Simulation summary

stannite-type Cu₂ZnGeTe₄ (+3.38% shear strain between [001] and [100]) was studied in PBEsol, where its theoretical VBM–CBM gap equals 0.00 eV.

Ta₇Pt₆ (space group #166) (-1% uniaxial strain along [11-20]) was studied in EAM (force field), where its V/N equals 17.3 Å³ per atom.

Within r2SCAN+D3(BJ), SeO2Cl2 (space group Fdd2) (at 8 GPa) is found to have a V/N of 16.8 Å³ per atom.

MnAu₄Cd₃ (space group #139) was studied in MACE-MPA-0 (machine-learned potential), where its lowest zone-center optical phonon frequency (negative if imaginary) equals 28.82 cm⁻¹.

Within TASK, Rb₂ScSbSe₄ (space group #10) (remark: doubtful) is found to have a directionally averaged hole effective mass (harmonic mean) of 0.640 m_e.

Within PBEsol, Mn₂FeAs (space group #216) (+1% uniaxial strain along [111], other dimensions held) is found to have a theoretical VBM–CBM gap of 0.00 eV.

HfZrIr₂Co₂Pb₂ (space group #115) was studied in r2SCAN (remark: doubtful: it relaxed to a cell whose proportions differ from the given one's by over 8%), where its bulk modulus equals 169 GPa.

CsAgAu₂Se₂ (space group #15) was studied in PBEsol+D3(BJ) (remark: doubtful: it includes the strain energy of another functional's geometry), where its formation energy equals -0.14 eV/atom.